First-principles data

compound & system & theory & remark & ⁶⁷Zn quadrupole coupling constant (C_Q) [MHz] \\
\hline
amorphous InGaZnO4 & Zn atom (bonded to 4 O; to 5 O without the defect; 2.67 Å from the defect) at an O vacancy (charge 0; the missing O was bonded to 2 Ga and 1 Zn; nearest metals Ga at 2.3 Å, Zn at 2.7 Å, Ga at 3.1 Å, Ga at 3.2 Å and Zn at 3.5 Å) & HSE06 on r2SCAN geometries & such values missed their lab check; a learned potential made the glass; includes a lasting rearrangement of the glass & -27.4 \\